When the conversion of adsorbed TiCl₄ and adsorbed AlH₃ into adsorbed AlH₃Cl and adsorbed TiCl₃ on Al-terminated Al₃Ti(110) is calculated with RPBE//rev-vdW-DF2 (remark: this method puts whole depositions too far uphill), the surface reaction energy ΔE, each adsorbate in its own cell is 0.14 eV.
When LaPd2Ga in Pnma (r2SCAN structure, axes c < b < a) is calculated with r2SCAN, the ballistic conductance per unit area across the (111) plane is 0.311 ×10¹⁵ S/m².
When an In atom (bonded to 5 O at 2.05 to 2.24 Å) in amorphous oxide with a metal composition of In:Ga:Zn = 2:2:1 (quenched sample no. 2, free of defects) is calculated with r2SCAN (remark: such values missed their lab check, which had only other elements; a learned potential made the glass; the sign means little, as η is near 1), the ¹¹⁵In quadrupolar coupling constant C_Q is -154 MHz and the electric-field-gradient (EFG) asymmetry η is 0.93.
We ran CCSD(T)//ωB97X-D3(BJ) on the gas-phase dissociative electron attachment e⁻ + SiH2(NCO) → SiH2⁻ + NCO (remark: not checked against measurements) and found that its 0 K thermochemical limit for the reaction is 2.90 eV.
We ran scalar-relativistic r²SCAN on a neutral Y atom interacting with a neutral Ir atom in vacuum (in the lowest electronic state located) and found that its HOMO level at 1.4 Å separation is -3.34 eV, its HOMO level at 1.5 Å separation is -3.45 eV, its HOMO level at 1.6 Å separation is -3.61 eV, its HOMO level at 1.8 Å separation is -4.02 eV and its HOMO level at 2 Å separation is -4.26 eV.
When the gas-phase reaction MoOCl4 → MoCl4 + O is calculated with a collision-limit estimate on PBE0-D3(BJ) with Lindemann falloff (remark: not checked against measurements), the log10 of the upper limit to the rate constant in s⁻¹ at 300 °C in 100 Pa of N₂ is -21.8.
When the gas-phase dissociative electron attachment e⁻ + SeCl(OMe) → SeCl + OCH3⁻ is calculated with PBE0-D3(BJ)//ωB97X-D3(BJ) (remark: not checked against measurements), the 0 K thermochemical limit for the reaction is 0.81 eV.
We ran r²SCAN+rVV10 on one CO2 molecule in amorphous Si4O5N2 (at one cell's bottleneck, in a ring of 8 Si, 4 N and 4 O atoms, centred 1.93 Å from the nearest atom of the undisturbed glass, closest contact C to O 2.29 Å) (remark: a learned potential made the glass; for the intact gas, which may also react with the glass) and found that its site-to-site jump distance across the barrier is 3.4 angstrom, its maximum host-atom displacement between the endpoints of the migration step is 0.6 angstrom, its ΔE‡ for that one hop from the shallower to the deeper site (coarser settings) is 0.69 eV and its energy barrier for that single jump from its lower-energy side at coarser settings is 2.08 eV.